DFT results

Task: estimate the r2SCAN on HSE06 geometries result for a Mn_Ga center in beta-Ga2O3 (charge state 0, S = 2, Ga site with 6 O neighbors at 2.00 Å on average, approximate C1 symmetry).
Answer: integrated spin density summed over all Ga sites 0.04 electrons, integrated spin density summed over all Mn sites 3.73 electrons and integrated spin density summed over all O sites 0.23 electrons

Task: estimate the HSE06 result for a Pt_Ga center in InGaZnO4 (space group P2/m) (S = 1/2 center in charge state +2, symmetry close to C1, host with ordered rows of Ga and Zn).
Answer: integrated spin density summed over all Ga sites 0.02 electrons, integrated spin density summed over all In sites 0.00 electrons, integrated spin density summed over all O sites 0.52 electrons, integrated spin density summed over all Pt sites 0.45 electrons and integrated spin density summed over all Zn sites 0.01 electrons

Task: estimate the PBEsol on HSE06 geometries result for a Ti_Ga center in wurtzite GaN (space group P6_3mc) (charge state 0, total spin 1/2, point group approx. Cs).
Answer: integrated spin density summed over all Ga sites 0.17 electrons, integrated spin density summed over all N sites 0.21 electrons and integrated spin density summed over all Ti sites 0.62 electrons